Calculated properties

SevenNet-0 (machine-learned potential) run on Cs2LuScS4 (space group R-3m) (remark: without LO-TO splitting) finished: highest Γ-point phonon frequency = 299 cm⁻¹
GFN1-xTB (tight binding) run on Pd6S (space group R-3m) (remark: without LO-TO splitting) finished: highest Γ-point phonon frequency = 188 cm⁻¹
HSE06 run on BaMoS3 (space group Pm-3m) (remark: without LO-TO splitting) finished: highest Γ-point phonon frequency = 334 cm⁻¹
SevenNet-l3i5+D3(BJ) (machine-learned potential) run on C5Cl3BrOS (space group P21/c) (remark: without LO-TO splitting) finished: highest Γ-point phonon frequency = 1711 cm⁻¹
SevenNet-l3i5 (machine-learned potential) run on Li3NpS4 (space group Fmmm) (remark: without LO-TO splitting) finished: highest Γ-point phonon frequency = 330 cm⁻¹
MACE-MPA-0 (machine-learned potential) run on KAuS2O8 (space group P-1) (remark: without LO-TO splitting) finished: highest Γ-point phonon frequency = 1208 cm⁻¹
SevenNet-0 (machine-learned potential) run on YTaO4 (space group P-4m2), 5 GPa (remark: without LO-TO splitting) finished: highest Γ-point phonon frequency = 697 cm⁻¹; vs experiment: YTaO4 (M fergusonite (monoclinic)) at ambient pressure: highest zone-centre phonon = 825 cm⁻¹ (Raman-active modes only, Raman spectroscopy)
PBEsol run on Ba2BiTaO6 (space group Pmm2) (remark: without LO-TO splitting) finished: highest Γ-point phonon frequency = 775 cm⁻¹
PET-OMAD-S (machine-learned potential) run on La4SnTe4 (space group C2/m) (remark: without LO-TO splitting) finished: highest Γ-point phonon frequency = 139 cm⁻¹
SevenNet-l3i5+D3(BJ) (machine-learned potential) run on Al4TeSe2S (space group P3m1) (remark: without LO-TO splitting) finished: highest Γ-point phonon frequency = 516 cm⁻¹
HSE06+D3(BJ) run on C10H4Cl5NO2S (space group P-1) (remark: without LO-TO splitting) finished: highest Γ-point phonon frequency = 3233 cm⁻¹
PBEsol run on LaZnGe (space group P63/mmc) (remark: without LO-TO splitting) finished: highest Γ-point phonon frequency = 247 cm⁻¹